Simulation summary

Task: estimate the DFT (LDA) result for SnCaTe₂ (No. 123).
Answer: wavenumber of the lowest-lying optical phonon at the Brillouin zone centre (negative if imaginary) 26.83 cm-1

Task: estimate the DFT (r2SCAN) result for Cd3Zn4Se7 (R3m).
Answer: wavenumber of the lowest-lying optical phonon at the Brillouin zone centre (negative if imaginary) 21.18 cm-1

Task: estimate the MACE-MPA-0 (machine-learned potential) result for AlCoF₅ (No. 71).
Answer: wavenumber of the lowest-lying optical phonon at the Brillouin zone centre (negative if imaginary) 60.76 cm-1

Q: What does hybrid DFT (HSE06) give for Hg₅S₄Te (No. 119)?
A: The wavenumber of the lowest-lying optical phonon at the Brillouin zone centre (negative if imaginary) is 15.04 cm-1.

Q: What does DFT (PBEsol) give for GeSi₂ (No. 141) (under 1 GPa)?
A: The wavenumber of the lowest-lying optical phonon at the Brillouin zone centre (negative if imaginary) is 93.51 cm-1, the κ_l,avg (300 K) is 58.15 W/m·K, the κ_L perpendicular to c at 300 K is 64.57 W/m·K and the direction-averaged lattice contribution to the thermal conductivity at 300 K with every element isotopically pure is 66.21 W/m·K.

Q: What does DFT (PBEsol) give for CdPb₄S₃Se₂ (No. 107) (+2.25% (110) biaxial strain, out-of-plane dimension fixed)?
A: The wavenumber of the lowest-lying optical phonon at the Brillouin zone centre (negative if imaginary) is -49.12 cm-1.

Q: What does DFT (PBEsol) give for Cd₄BeSe₃Te₂ (No. 44)?
A: The wavenumber of the lowest-lying optical phonon at the Brillouin zone centre (negative if imaginary) is 27.67 cm-1.

Q: What does DFT (PBEsol) give for ε-Bi₂O₃ (+3% (100) biaxial strain)?
A: The wavenumber of the lowest-lying optical phonon at the Brillouin zone centre (negative if imaginary) is 29.43 cm-1, the relative permittivity ε_r (electronic contribution, averaged over directions) is 5.821 and the directionally averaged long-wavelength refractive index is 2.413.
Experiment gives unstrained Bi2O3 (P21/c) a refractive index of 2.45 (at 589 nm).

Task: estimate the DFT (PBEsol) result for SrNaAt₃ (No. 194) (under 3 GPa).
Answer: wavenumber of the lowest-lying optical phonon at the Brillouin zone centre (negative if imaginary) -71.02 cm-1, relative permittivity ε_r (electronic contribution, averaged over directions) 4.734, directionally averaged long-wavelength refractive index 2.176 and extraordinary minus ordinary refractive index -0.130

Task: estimate the PET-MAD-S 1.6 (machine-learned potential) result for Sr6AgN (C2/m).
Answer: wavenumber of the lowest-lying optical phonon at the Brillouin zone centre (negative if imaginary) 38.01 cm-1

Q: What does DFT (r2SCAN) give for SnLi₂GeSe₃S (No. 8) (+0.8% (100) biaxial strain)?
A: The wavenumber of the lowest-lying optical phonon at the Brillouin zone centre (negative if imaginary) is 45.23 cm-1, the relative permittivity ε_r (electronic contribution, averaged over directions) is 7.293 and the directionally averaged long-wavelength refractive index is 2.700.

Task: estimate the DFT (r2SCAN) result for Ga₃InSb₃As (No. 25) (+0.75% strain applied along the [100] axis).
Answer: wavenumber of the lowest-lying optical phonon at the Brillouin zone centre (negative if imaginary) 43.82 cm-1

Q: What does PET-OMat-S (machine-learned potential) give for Zr2AuCu (P4/mmm) (remark: doubtful: it relaxed to a cell whose proportions differ from the given one's by over 8%)?
A: The wavenumber of the lowest-lying optical phonon at the Brillouin zone centre (negative if imaginary) is 76.98 cm-1.

Q: What does PET-MAD-S 1.6 (machine-learned potential) give for BiHgBaH (No. 129)?
A: The wavenumber of the lowest-lying optical phonon at the Brillouin zone centre (negative if imaginary) is 35.58 cm-1.

Q: What does DFT (r2SCAN) give for ScBaSiF (No. 129) (+1.5% (100) biaxial strain, out-of-plane dimension fixed)?
A: The wavenumber of the lowest-lying optical phonon at the Brillouin zone centre (negative if imaginary) is 54.49 cm-1.

Task: estimate the DFT (r2SCAN) result for Ag₂Cs₃I (No. 123).
Answer: wavenumber of the lowest-lying optical phonon at the Brillouin zone centre (negative if imaginary) 25.88 cm-1